Simulation summary

monoclinic Hf<sub>0.25</sub>Zr<sub>0.75</sub>O<sub>2</sub>, space group P21/c, with Si substituted on 6.25% of the cation sublattice (0 GPa, Zr<sub>23</sub>Hf<sub>7</sub>Si<sub>2</sub>O<sub>64</sub> quasirandom supercell, single configuration) was studied in r²SCAN+rVV10, where its O effective coordination number equals 3.1 and its mean bond length at O sites equals 2.074 Å.
(Al, Cl)-codoped Hf<sub>0.5</sub>Zr<sub>0.5</sub>O<sub>2</sub> in the antipolar Pbca structure (6.25% cation and 3.12% anion substitution, respectively) (0 GPa, Hf<sub>15</sub>Zr<sub>15</sub>Al<sub>2</sub>O<sub>62</sub>Cl<sub>2</sub> quasirandom supercell, single configuration) was studied in r²SCAN+rVV10, where its O effective coordination number equals 3.3, its mean bond length at O sites equals 2.116 Å, its Cl effective coordination number equals 2.6 and its mean bond length at Cl sites equals 2.453 Å.
antipolar orthorhombic (Pbca) ZrO2 with Y on 3.12% of the cation sites and V on 3.12% of the cation sites (stress-free, one quasi-random Zr30YVO64 cell) was studied in r²SCAN+rVV10, where its O effective coordination number equals 3.4 and its mean bond length at O sites equals 2.136 Å.
Within r²SCAN+rVV10, HfO<sub>2</sub>:(Ca,Ta) in the polar Pca2₁ phase, on 6.25% and 12.5% of cation sites respectively (0 GPa, Hf<sub>26</sub>Ta<sub>4</sub>Ca<sub>2</sub>O<sub>64</sub> quasirandom supercell, single configuration) is found to have an O effective coordination number of 3.3 and a mean bond length at O sites of 2.118 Å.
monoclinic P21/c Hf<sub>0.5</sub>Zr<sub>0.5</sub>O<sub>2</sub> with 6.25% cation-site Ba doping and 3.12% of O sites vacant for charge compensation (lattice-matched to the polar phase's (111) plane under 0% biaxial strain, own minimum-energy orientation, cation disorder from a single Hf<sub>15</sub>Zr<sub>15</sub>Ba<sub>2</sub>O<sub>62</sub> SQS) was studied in r²SCAN+rVV10, where its O effective coordination number equals 3.1 and its mean bond length at O sites equals 2.126 Å.
Within r²SCAN+rVV10, ZrO<sub>2</sub>:(La,Nb) in the polar Pca2₁ phase, on 6.25% and 6.25% of cation sites respectively (lattice-matched to the polar phase's (001) plane under +2% biaxial strain, own minimum-energy orientation, cation disorder from a single Zr<sub>28</sub>La<sub>2</sub>Nb<sub>2</sub>O<sub>64</sub> SQS) is found to have an O effective coordination number of 3.2 and a mean bond length at O sites of 2.146 Å.
Within r²SCAN+rVV10, calcium and tungsten co-doped o-HfO<sub>2</sub> (Pbcn), dopant contents 3.12% Ca and 3.12% W of cation sites (0 GPa, Hf<sub>30</sub>CaWO<sub>64</sub> quasirandom supercell, single configuration) is found to have an O effective coordination number of 2.8 and a mean bond length at O sites of 2.071 Å.
charge-compensated Ga-doped Hf<sub>0.75</sub>Zr<sub>0.25</sub>O<sub>2</sub>, space group Pbcn (No. 60), 6.25% cation-site doping, 1.56% of O sites vacant (0 GPa, Hf<sub>23</sub>Zr<sub>7</sub>Ga<sub>2</sub>O<sub>63</sub> quasirandom supercell, single configuration) was studied in r²SCAN+rVV10, where its O effective coordination number equals 2.9 and its mean bond length at O sites equals 2.073 Å.